Relaxed structures from a DFT study of an O vacancy near the interface of Al2SiO5 on GaN(0001)

They can include metastable forms and reference structures, such as a clean host or a free molecule. Learned potentials proposed many of the starting structures, and made any amorphous part.

A periodic cell (Al30Ga75H4N75O75Si15, charge +1, net moment 1 μB), relaxed in HSE06:
274
Lattice="11.4785 0 0 -0.4415 11.47 0 0.5053 -0.5656 23.5528" pbc="T T T"
N 3.582 0.926 0.045
N 0.468 1.667 0.075
N 2.7 3.964 0.097
N 8.073 5.554 0.086
N 10.276 7.85 0.074
N 7.231 8.607 0.063
N 0.986 10.139 0.055
N 9.374 10.874 0.086
Ga 8.452 0.728 0.492
Ga 5.382 1.496 0.496
Ga 7.57 3.734 0.551
Ga 4.515 4.513 0.581
Ga 1.423 5.299 0.644
Ga 9.869 6.012 0.629
Ga 6.691 6.824 0.635
Ga 3.635 7.53 0.551
Ga 5.845 9.837 0.576
Ga 2.807 10.559 0.61
Ga 2.242 2.197 0.703
Ga 10.682 3.003 0.659
Ga 0.581 8.332 0.667
Ga 8.932 9.084 0.735
Ga -0.339 11.383 0.728
N 8.469 0.687 2.481
N 5.398 1.443 2.482
N 7.598 3.737 2.522
N 3.618 7.555 2.548
N 5.848 9.877 2.542
N 2.293 2.191 2.629
N 10.688 2.978 2.605
N 4.514 4.493 2.558
N 1.429 5.291 2.597
N 9.826 6.037 2.585
N 6.724 6.805 2.594
N 0.562 8.328 2.602
N 2.756 10.614 2.571
N -0.347 11.376 2.647
N 8.947 9.096 2.652
Ga 6.716 0.186 3.173
Ga 3.647 0.922 3.201
Ga 8.909 2.464 3.179
Ga 5.836 3.224 3.168
Ga 2.756 3.995 3.204
Ga 11.143 4.764 3.225
Ga 8.047 5.519 3.191
Ga 4.948 6.281 3.179
Ga 1.886 7.059 3.244
Ga 10.275 7.812 3.243
Ga 7.157 8.587 3.214
Ga 4.081 9.334 3.184
Ga 1.001 10.111 3.244
Ga 9.348 10.897 3.231
Ga 0.527 1.698 3.258
N 6.725 0.177 5.14
N 8.925 2.457 5.139
N 5.84 3.224 5.133
N 4.954 6.279 5.145
N 3.638 0.924 5.164
N 0.538 1.69 5.207
N 2.751 3.985 5.169
N 11.146 4.754 5.177
N 8.054 5.514 5.153
N 1.876 7.056 5.196
N 10.276 7.82 5.194
N 7.164 8.582 5.172
N 4.077 9.34 5.155
N 0.991 10.112 5.196
N 9.367 10.886 5.18
Ga 11.576 -0.098 5.832
Ga 8.487 0.687 5.801
Ga 5.398 1.45 5.783
Ga 2.314 2.201 5.806
Ga 10.684 2.971 5.796
Ga 7.603 3.728 5.778
Ga 4.521 4.5 5.784
Ga 1.436 5.264 5.801
Ga 9.819 6.03 5.792
Ga 6.716 6.785 5.773
Ga 3.653 7.555 5.801
Ga 0.563 8.333 5.837
Ga 8.934 9.093 5.797
Ga 5.837 9.86 5.786
Ga 2.759 10.611 5.815
N 5.389 1.454 7.738
N 7.607 3.719 7.737
N 9.83 6.031 7.745
N 6.715 6.772 7.732
N 5.837 9.856 7.747
N 11.573 -0.109 7.804
N 8.501 0.683 7.756
N 2.307 2.192 7.779
N 10.689 2.97 7.753
N 4.518 4.497 7.751
N 1.44 5.266 7.76
N 3.663 7.543 7.761
N 0.583 8.343 7.802
N 8.946 9.083 7.754
N 2.753 10.603 7.787
Ga 6.723 0.186 8.34
Ga 8.054 5.506 8.342
Ga 7.172 8.558 8.34
Ga 3.643 0.913 8.397
Ga 0.521 1.689 8.382
Ga 8.93 2.467 8.407
Ga 5.844 3.233 8.388
Ga 2.759 3.987 8.379
Ga 11.151 4.751 8.361
Ga 4.966 6.264 8.412
Ga 1.906 7.045 8.392
Ga 10.285 7.816 8.377
Ga 4.078 9.32 8.403
Ga 9.351 10.86 8.425
Ga 0.998 10.128 8.475
N 6.709 0.206 10.274
N 0.501 1.686 10.345
N 5.827 3.237 10.35
N 11.166 4.752 10.322
N 8.077 5.514 10.28
N 10.339 7.806 10.327
N 7.163 8.537 10.274
N 3.635 0.9 10.368
N 8.947 2.469 10.382
N 2.739 3.982 10.354
N 4.97 6.231 10.418
N 1.941 7.035 10.355
N 4.082 9.287 10.37
N 9.309 10.85 10.406
N 0.993 10.159 10.513
Ga 5.873 9.857 10.825
Ga 5.399 1.447 10.924
Ga 2.279 2.179 10.865
Ga 1.435 5.272 10.936
Ga 9.828 6.034 10.861
Ga 6.771 6.76 10.909
Ga 11.485 -0.064 11.03
Ga 8.431 0.702 10.978
Ga 10.699 2.996 10.973
Ga 4.496 4.451 11.025
Ga 0.616 8.31 10.958
Ga 8.922 9.015 11
Ga 7.606 3.758 11.073
Ga 3.681 7.522 11.058
Ga 2.836 10.591 11.112
H 8.945 8.663 12.488
O 6.082 10.177 12.575
O 2.191 2.063 12.731
O 9.787 5.767 12.723
O 5.333 1.629 12.814
O 1.219 5.486 12.842
O 6.861 6.594 12.79
O 1.163 8.168 12.772
O 11.057 0.439 12.865
O 8.239 0.93 12.872
O 11.1 3.206 12.876
O 4.103 4.089 12.912
O 3.414 10.445 12.868
O 3.784 7.142 13.021
Al 0.581 1.812 13.509
Al 11.141 4.882 13.455
Al 3.786 2.219 13.585
Al 6.743 1.229 13.809
Al 8.317 6.043 13.762
Al 2.149 6.694 13.787
Al 5.475 7.086 13.844
Al 9.545 0.179 13.87
Si 6.513 9.9 14.053
O 8.149 10.087 14.08
Si 0.639 8.867 14.157
O 10.614 9.275 14.251
Si 2.981 10.795 14.364
Si 4.184 4.683 14.453
O 1.496 10.172 14.458
O 5.909 8.556 14.646
O 3.469 0.884 14.655
O 8.587 4.651 14.83
O 5.419 5.614 14.755
O 8.637 7.308 14.823
O 6.443 -0.242 14.932
O 6.996 2.434 14.983
Al 9.109 8.891 14.993
O 4.011 3.21 15.146
O 2.876 5.495 15.07
O 1.059 7.528 15.06
O 0.769 1.708 15.176
O 11.126 5.228 15.23
O 9.642 0.836 15.42
O 3.671 10.29 15.828
Si 9.668 4.78 15.966
Si 6.652 2.484 16.521
Al 11.516 6.712 16.454
O 8.947 9.651 16.492
Al 5.646 -0.35 16.627
Al 1.083 0.837 16.568
O 10.036 3.357 16.738
O 5.314 1.51 16.78
Al 3.611 2.4 16.774
O 0.8 10.586 16.823
O 1.758 3.51 16.943
Al 9.485 1.469 16.971
Al 2.757 5.043 16.989
O 9.715 6.055 17.006
O 6.55 3.92 17.173
O 2.701 0.973 17.306
O 11.148 8.171 17.337
O 1.442 6.186 17.409
Al 2.685 10.633 17.37
O 7.755 1.656 17.462
Al 11.663 3.271 17.605
O 6.558 10.195 17.65
O 3.867 6.593 17.683
O 6.705 6.734 17.728
O 11.293 1.42 17.826
O 3.989 3.875 17.758
Si 0.381 9.445 17.915
Si 8.196 9.831 17.85
Al 8.41 6.729 18.224
O 2.013 9.058 18.159
O 4.236 10.819 18.187
O 9.277 -0.144 18.388
Al 2.395 7.327 18.446
Si 5.315 6.889 18.499
Al 5.557 4.087 18.595
O 8.406 8.476 18.713
O 11.26 4.14 19.037
O 11.219 10.243 19.126
O 4.998 8.321 19.192
Al 5.46 10.067 19.187
Al 10.756 0.219 19.252
O 8.796 5.329 19.3
Al 7.552 1.708 19.356
O 9.156 2.564 19.402
O 5.354 5.588 19.546
O 6.214 2.813 19.614
Si 9.752 4.106 19.631
O 7.038 0.066 19.948
O 2.064 6.959 20.05
O 10.704 0.936 20.905
O 5.332 10.003 21.066
O 10.158 3.81 21.248
O 1.728 -0.376 21.308
O 7.675 1.966 21.315
O 1.425 2.581 21.33
O 2.319 4.737 21.333
O 9.382 7.328 21.307
O 8.012 9.847 21.329
O 4.615 2.635 21.4
O 6.338 7.501 21.356
O 2.912 9.029 21.388
Al 9.444 2.154 21.535
Si 6.248 2.934 21.495
O 6.69 4.48 21.491
Al 5.659 5.876 21.507
O 0.282 6.034 21.487
Si 2.41 6.367 21.504
O 4.044 6.689 21.51
O 0.221 8.656 21.459
Si 6.727 10.79 21.469
Al 0.468 4.243 21.627
Al 4.596 8.442 21.581
Al 7.914 8.138 21.723
Al 0.841 1.003 21.773
Al 3.058 3.218 21.803
Si 1.508 9.593 21.834
Si 10.865 7.324 21.87
H 4.03 0.358 22.579
H 8.536 5.006 22.62
H 9.892 10.224 22.622
N 7.167 -0.345 23.246
N 9.465 1.939 23.43
N 6.32 2.687 23.408
N 2.312 6.526 23.384
N 11.688 4.175 23.542
N 5.472 5.716 23.536
N 4.623 8.742 23.523

A periodic cell (Al30Ga75H4N75O75Si15), relaxed in HSE06:
274
Lattice="11.4785 0 0 -0.4415 11.47 0 0.5053 -0.5656 23.5528" pbc="T T T"
N 3.584 0.933 0.046
N 0.468 1.67 0.068
N 2.699 3.968 0.101
N 8.076 5.559 0.083
N 10.283 7.853 0.078
N 7.236 8.612 0.058
N 0.993 10.145 0.055
N 9.378 10.879 0.087
Ga 8.456 0.735 0.498
Ga 5.384 1.501 0.505
Ga 7.575 3.739 0.552
Ga 4.513 4.521 0.59
Ga 1.425 5.303 0.65
Ga 9.871 6.016 0.634
Ga 6.695 6.831 0.638
Ga 3.64 7.54 0.556
Ga 5.851 9.843 0.577
Ga 2.814 10.567 0.615
Ga 2.241 2.2 0.709
Ga 10.682 3.005 0.658
Ga 0.587 8.338 0.67
Ga 8.935 9.09 0.737
Ga -0.335 11.388 0.731
N 8.467 0.698 2.482
N 5.397 1.453 2.485
N 7.598 3.745 2.518
N 3.619 7.566 2.545
N 5.848 9.89 2.539
N 2.291 2.199 2.631
N 10.687 2.985 2.601
N 4.514 4.503 2.559
N 1.429 5.3 2.596
N 9.826 6.045 2.584
N 6.723 6.815 2.591
N 0.563 8.339 2.6
N 2.758 10.626 2.571
N -0.348 11.387 2.646
N 8.946 9.108 2.65
Ga 6.715 0.197 3.185
Ga 3.648 0.934 3.214
Ga 8.907 2.475 3.189
Ga 5.836 3.234 3.178
Ga 2.756 4.004 3.213
Ga 11.142 4.77 3.23
Ga 8.044 5.528 3.196
Ga 4.948 6.29 3.188
Ga 1.885 7.068 3.246
Ga 10.274 7.823 3.245
Ga 7.155 8.599 3.219
Ga 4.081 9.346 3.191
Ga 1.002 10.123 3.249
Ga 9.346 10.909 3.237
Ga 0.525 1.709 3.267
N 6.719 0.193 5.147
N 8.92 2.471 5.141
N 5.838 3.236 5.134
N 8.048 5.527 5.148
N 4.948 6.29 5.143
N 3.637 0.941 5.172
N 0.534 1.705 5.21
N 2.751 3.996 5.17
N 11.144 4.762 5.173
N 1.871 7.067 5.188
N 10.268 7.835 5.187
N 7.155 8.599 5.167
N 4.073 9.356 5.152
N 0.988 10.13 5.193
N 9.359 10.904 5.181
Ga 11.571 -0.082 5.84
Ga 8.479 0.705 5.82
Ga 5.397 1.47 5.81
Ga 2.31 2.217 5.824
Ga 10.676 2.983 5.813
Ga 7.598 3.742 5.795
Ga 4.521 4.509 5.801
Ga 1.433 5.274 5.806
Ga 9.815 6.04 5.791
Ga 6.711 6.8 5.781
Ga 3.647 7.569 5.804
Ga 0.558 8.348 5.833
Ga 8.924 9.108 5.8
Ga 5.83 9.876 5.801
Ga 2.757 10.627 5.828
N 7.602 3.74 7.738
N 9.831 6.043 7.727
N 6.705 6.796 7.724
N 3.647 7.564 7.748
N 8.93 9.105 7.748
N 11.562 -0.089 7.802
N 8.486 0.707 7.77
N 5.388 1.482 7.761
N 2.299 2.21 7.789
N 10.677 2.982 7.763
N 4.519 4.505 7.756
N 1.439 5.275 7.752
N 0.572 8.363 7.782
N 5.824 9.875 7.755
N 2.747 10.625 7.79
Ga 6.71 0.202 8.37
Ga 3.64 0.936 8.417
Ga 0.512 1.707 8.399
Ga 2.761 4.007 8.401
Ga 11.149 4.765 8.366
Ga 8.05 5.527 8.356
Ga 4.95 6.283 8.413
Ga 1.891 7.06 8.391
Ga 10.273 7.83 8.357
Ga 7.157 8.576 8.355
Ga 4.063 9.33 8.423
Ga 9.338 10.882 8.428
Ga 8.91 2.498 8.455
Ga 5.858 3.264 8.454
Ga 0.988 10.144 8.471
N 6.691 0.217 10.307
N 11.167 4.76 10.318
N 8.08 5.564 10.255
N 1.9 7.055 10.324
N 10.319 7.831 10.289
N 7.143 8.57 10.289
N 3.629 0.926 10.384
N 0.495 1.7 10.364
N 8.927 2.495 10.411
N 5.855 3.272 10.406
N 2.743 4.005 10.37
N 4.94 6.259 10.374
N 4.056 9.298 10.377
N 9.297 10.87 10.403
N 0.977 10.177 10.49
Ga 9.826 6.055 10.833
Ga 5.396 1.492 10.946
Ga 2.274 2.209 10.883
Ga 6.73 6.77 10.887
Ga 0.585 8.325 10.934
Ga 5.838 9.865 10.857
Ga 11.475 -0.058 11.023
Ga 8.422 0.732 10.979
Ga 10.676 3.012 10.978
Ga 4.513 4.495 11.045
Ga 1.434 5.299 10.95
Ga 8.912 9.024 10.976
Ga 3.641 7.517 11.113
Ga 2.813 10.605 11.1
Ga 7.642 3.847 11.348
H 9.037 8.707 12.47
O 5.972 10.148 12.624
O 9.879 5.816 12.713
O 6.839 6.492 12.711
O 0.973 8.167 12.747
O 2.174 2.091 12.754
O 11.058 0.37 12.899
O 8.231 0.872 12.898
O 5.314 1.615 12.856
O 11.078 3.175 12.891
O 4.16 4.107 12.929
O 1.22 5.429 12.861
O 3.579 7.081 12.9
O 3.292 10.486 12.881
Al 8.25 5.514 13.421
Al 0.561 1.787 13.518
Al 11.153 4.853 13.465
Al 3.773 2.236 13.611
Al 6.75 1.256 13.818
Al 2.172 6.631 13.784
Al 9.528 0.09 13.877
Si 6.47 9.923 14.082
O 8.124 9.995 14.058
Si 0.566 8.783 14.174
Si 4.285 4.726 14.45
Al 6.363 7.009 14.354
Si 2.85 10.804 14.371
O 10.511 8.901 14.459
O 1.354 10.154 14.464
O 3.357 0.901 14.683
O 8.142 7.025 14.65
O 8.759 4.472 14.759
O 5.94 8.614 14.806
O 5.558 5.563 14.855
Al 8.887 8.585 14.894
O 6.445 -0.212 14.957
O 7.037 2.425 15.02
O 4.066 3.226 15.148
O 2.965 5.493 15.099
O 1.146 7.497 15.07
O 0.694 1.69 15.199
O 11.192 5.221 15.258
O 9.623 0.688 15.454
O 3.606 10.306 15.816
Si 9.73 4.739 15.956
Al 0.106 6.712 16.432
O 8.704 9.233 16.444
Si 6.669 2.462 16.549
Al 5.62 -0.361 16.616
Al 1.081 0.805 16.567
O 5.319 1.5 16.792
Al 3.601 2.397 16.752
O 10.07 3.332 16.764
O 1.79 3.479 16.925
O 9.669 6.08 16.915
O 0.793 10.561 16.866
Al 9.493 1.387 16.974
Al 2.793 5.029 16.953
O 6.588 3.899 17.207
O 2.694 0.965 17.319
O 1.474 6.151 17.416
O 11.183 8.118 17.398
Al 2.676 10.625 17.382
O 7.774 1.628 17.495
Al 11.696 3.229 17.601
O 3.894 6.594 17.689
O 6.712 6.749 17.688
O 6.542 10.179 17.663
O 11.295 1.38 17.842
O 4.004 3.868 17.758
Si 8.155 9.716 17.822
Si 0.408 9.404 17.956
O 9.352 -0.274 18.246
Al 8.422 6.723 18.206
O 2.042 9.037 18.175
O 4.233 10.807 18.186
Al 2.415 7.301 18.448
Si 5.334 6.894 18.495
Al 5.558 4.083 18.599
O 8.385 8.444 18.808
O 11.289 4.107 19.032
Al 10.754 0.151 19.237
O 5.02 8.317 19.204
Al 5.468 10.066 19.185
O 11.245 10.192 19.173
O 8.836 5.317 19.262
Al 7.539 1.725 19.375
O 9.157 2.548 19.431
O 5.394 5.595 19.539
O 6.196 2.811 19.629
Si 9.778 4.09 19.619
O 7.092 0.063 19.942
O 2.07 6.957 20.055
O 10.694 0.908 20.884
O 5.347 10.016 21.06
O 10.17 3.808 21.242
O 1.736 -0.374 21.31
O 7.664 1.97 21.326
O 1.421 2.579 21.331
O 2.327 4.734 21.334
O 9.391 7.316 21.314
O 8.033 9.853 21.346
O 4.611 2.623 21.415
O 6.346 7.506 21.362
O 2.924 9.04 21.382
Al 9.444 2.15 21.517
Si 6.241 2.935 21.517
O 6.685 4.48 21.494
Al 5.666 5.883 21.516
O 0.29 6.032 21.488
Si 2.418 6.365 21.508
O 4.052 6.692 21.503
O 0.235 8.65 21.468
Si 6.747 10.796 21.472
Al 0.474 4.242 21.632
Al 4.606 8.449 21.576
Al 7.926 8.14 21.714
Al 0.833 0.997 21.765
Al 3.055 3.213 21.811
Si 1.518 9.595 21.836
Si 10.875 7.321 21.877
H 4.034 0.368 22.581
H 8.544 5.013 22.617
H 9.891 10.231 22.623
N 7.172 -0.337 23.246
N 9.469 1.942 23.418
N 6.319 2.694 23.415
N 2.318 6.531 23.381
N 11.69 4.179 23.543
N 5.475 5.723 23.536
N 4.628 8.749 23.517

A periodic cell (Al30Ga75H4N75O75Si15), relaxed in HSE06:
274
Lattice="11.4785 0 0 -0.4415 11.47 0 0.5053 -0.5656 23.5528" pbc="T T T"
N 3.587 0.924 0.038
N 0.47 1.662 0.07
N 2.701 3.962 0.095
N 8.077 5.551 0.082
N 10.282 7.846 0.075
N 7.236 8.605 0.055
N 0.992 10.135 0.053
N 9.379 10.87 0.084
Ga 8.458 0.725 0.498
Ga 5.385 1.497 0.497
Ga 3.64 7.532 0.548
Ga 7.573 3.732 0.552
Ga 4.516 4.513 0.582
Ga 1.424 5.295 0.642
Ga 9.872 6.007 0.628
Ga 6.696 6.823 0.633
Ga 5.848 9.832 0.571
Ga 2.816 10.555 0.604
Ga 2.246 2.192 0.699
Ga 10.688 2.999 0.659
Ga 0.585 8.329 0.668
Ga 8.935 9.08 0.735
Ga -0.334 11.379 0.727
N 8.472 0.683 2.481
N 5.4 1.44 2.478
N 7.601 3.735 2.518
N 3.62 7.554 2.542
N 5.85 9.874 2.536
N 2.295 2.187 2.622
N 10.692 2.975 2.601
N 4.516 4.493 2.554
N 1.429 5.289 2.591
N 9.827 6.034 2.581
N 6.726 6.803 2.587
N 0.563 8.326 2.6
N 8.948 9.093 2.65
N 2.76 10.611 2.563
N -0.345 11.373 2.642
Ga 6.718 0.181 3.175
Ga 3.649 0.919 3.201
Ga 8.911 2.461 3.18
Ga 5.837 3.222 3.167
Ga 2.757 3.992 3.201
Ga 11.144 4.762 3.227
Ga 8.047 5.518 3.192
Ga 4.951 6.281 3.182
Ga 1.889 7.056 3.242
Ga 10.275 7.809 3.247
Ga 7.157 8.584 3.218
Ga 4.083 9.333 3.186
Ga 1.005 10.109 3.244
Ga 9.351 10.892 3.232
Ga 0.531 1.695 3.258
N 6.725 0.171 5.135
N 8.927 2.453 5.133
N 5.839 3.22 5.124
N 8.052 5.513 5.147
N 4.957 6.281 5.141
N 4.078 9.34 5.149
N 3.637 0.921 5.158
N 0.541 1.686 5.2
N 2.75 3.981 5.159
N 11.145 4.753 5.172
N 1.877 7.054 5.187
N 10.27 7.815 5.194
N 7.16 8.578 5.17
N 0.992 10.111 5.189
N 9.367 10.881 5.177
Ga 11.576 -0.1 5.834
Ga 8.486 0.683 5.803
Ga 5.398 1.447 5.784
Ga 2.316 2.199 5.81
Ga 10.687 2.967 5.795
Ga 7.602 3.726 5.775
Ga 4.519 4.5 5.781
Ga 1.437 5.262 5.799
Ga 9.813 6.023 5.8
Ga 6.719 6.782 5.791
Ga 3.653 7.556 5.804
Ga 0.561 8.331 5.833
Ga 8.927 9.09 5.804
Ga 5.836 9.855 5.796
Ga 2.761 10.608 5.821
N 8.501 0.678 7.749
N 5.388 1.45 7.727
N 10.697 2.965 7.742
N 7.604 3.714 7.718
N 4.514 4.501 7.731
N 1.442 5.264 7.746
N 9.82 6.018 7.75
N 6.721 6.768 7.748
N 11.57 -0.11 7.798
N 2.308 2.191 7.777
N 3.657 7.548 7.752
N 0.572 8.343 7.785
N 8.931 9.082 7.757
N 5.835 9.85 7.751
N 2.751 10.6 7.785
Ga 6.721 0.184 8.346
Ga 3.646 0.911 8.403
Ga 0.525 1.686 8.389
Ga 8.929 2.47 8.402
Ga 5.84 3.237 8.386
Ga 2.763 3.99 8.384
Ga 11.159 4.743 8.357
Ga 8.046 5.48 8.377
Ga 4.957 6.266 8.417
Ga 1.898 7.046 8.389
Ga 10.275 7.812 8.364
Ga 7.16 8.556 8.374
Ga 4.076 9.316 8.428
Ga 9.35 10.858 8.428
Ga 0.994 10.126 8.473
N 6.713 0.211 10.268
N 8.96 2.473 10.339
N 5.812 3.249 10.31
N 11.181 4.741 10.313
N 8.071 5.462 10.318
N 1.91 7.044 10.324
N 10.313 7.8 10.301
N 7.146 8.534 10.319
N 3.633 0.897 10.369
N 0.512 1.679 10.354
N 2.744 3.991 10.351
N 4.958 6.244 10.388
N 4.075 9.288 10.382
N 9.312 10.837 10.409
N 0.98 10.156 10.491
Ga 9.837 6.018 10.818
Ga 5.397 1.462 10.921
Ga 2.293 2.191 10.874
Ga 1.45 5.287 10.943
Ga 6.745 6.732 10.913
Ga 0.59 8.307 10.94
Ga 5.852 9.871 10.892
Ga 11.487 -0.071 11.041
Ga 8.445 0.712 10.951
Ga 10.697 2.986 10.957
Ga 4.507 4.476 11.025
Ga 8.914 9.002 11.003
Ga 3.654 7.514 11.113
Ga 2.82 10.584 11.107
Ga 7.581 3.703 11.195
H 9.001 8.635 12.495
O 6.005 10.333 12.604
O 2.223 2.11 12.74
O 9.912 5.801 12.708
O 6.942 6.413 12.748
O 8.341 1.073 12.827
O 5.398 1.783 12.791
O 0.983 8.169 12.758
O 11.085 0.394 12.898
O 11.099 3.177 12.877
O 4.176 4.176 12.912
O 1.244 5.446 12.851
O 3.596 7.104 12.904
O 3.299 10.471 12.882
Al 7.081 2.278 13.301
Al 0.612 1.793 13.504
Al 11.204 4.841 13.466
Al 3.845 2.249 13.6
Al 8.414 5.862 13.608
Al 2.169 6.68 13.776
Al 9.503 0.225 13.878
O 8.13 10.137 14.013
Si 6.441 10.107 14.094
Si 0.566 8.823 14.176
Al 6.314 7.077 14.322
Si 4.266 4.781 14.439
O 10.507 8.913 14.445
O 1.341 10.205 14.437
Si 2.867 10.818 14.373
O 5.918 8.687 14.637
O 3.414 0.916 14.654
O 8.124 7.214 14.72
O 8.735 4.595 14.764
O 5.527 5.639 14.857
Al 8.872 8.791 14.915
O 7.076 2.496 14.988
O 4.073 3.271 15.125
O 2.942 5.53 15.093
O 1.148 7.54 15.076
O 6.476 -0.254 15.161
O 0.762 1.742 15.182
O 11.186 5.251 15.244
O 9.719 0.771 15.463
O 3.553 10.304 15.832
Si 9.736 4.771 15.971
Al 0.108 6.754 16.431
Al 1.06 0.825 16.55
Si 6.654 2.465 16.501
O 8.717 9.413 16.465
Al 5.602 -0.341 16.641
Al 3.602 2.419 16.728
O 5.293 1.544 16.789
O 10.067 3.368 16.755
O 1.779 3.524 16.92
O 9.669 6.11 16.919
O 0.768 10.582 16.86
Al 9.472 1.388 17.004
Al 2.785 5.059 16.956
O 6.587 3.902 17.185
O 2.676 0.991 17.296
O 1.467 6.189 17.416
O 11.161 8.15 17.391
Al 2.652 10.651 17.38
O 7.746 1.627 17.466
Al 11.695 3.251 17.598
O 3.997 3.892 17.742
O 3.886 6.618 17.693
O 6.705 6.788 17.729
O 11.297 1.407 17.84
O 6.533 10.148 17.775
Si 8.148 9.757 17.877
Si 0.385 9.433 17.957
Al 8.424 6.734 18.224
O 2.016 9.065 18.189
O 4.207 10.823 18.201
O 9.323 -0.212 18.306
Si 5.316 6.902 18.521
Al 2.41 7.332 18.455
Al 5.559 4.084 18.575
O 8.441 8.45 18.798
O 11.292 4.117 19.038
Al 10.757 0.197 19.246
Al 5.425 10.068 19.215
O 11.226 10.224 19.174
O 8.835 5.316 19.258
O 4.962 8.31 19.263
Al 7.542 1.732 19.356
O 9.166 2.547 19.377
O 5.381 5.587 19.54
O 6.208 2.829 19.625
Si 9.775 4.084 19.608
O 7.06 0.101 19.982
O 2.065 6.958 20.057
O 10.699 0.925 20.9
O 5.337 10.019 21.077
O 10.164 3.799 21.232
O 1.735 -0.379 21.312
O 7.69 2.009 21.318
O 1.428 2.573 21.327
O 2.321 4.731 21.33
O 9.387 7.312 21.314
O 8.019 9.849 21.335
O 4.621 2.641 21.408
O 6.346 7.499 21.355
O 2.919 9.032 21.381
Al 9.452 2.151 21.541
Si 6.254 2.948 21.498
O 6.701 4.491 21.498
Al 5.665 5.877 21.512
O 0.284 6.026 21.485
Si 2.415 6.36 21.505
O 4.049 6.679 21.507
Al 4.603 8.436 21.55
O 0.228 8.647 21.464
Si 6.739 10.798 21.476
Al 0.472 4.236 21.618
Al 7.923 8.138 21.712
Al 0.84 0.996 21.768
Al 3.06 3.214 21.803
Si 1.514 9.588 21.833
Si 10.871 7.316 21.873
H 4.038 0.356 22.573
H 8.539 5.003 22.616
H 9.893 10.221 22.62
N 7.176 -0.342 23.249
N 9.472 1.935 23.432
N 6.323 2.689 23.409
N 2.316 6.523 23.38
N 11.689 4.17 23.534
N 5.475 5.716 23.535
N 4.629 8.738 23.508
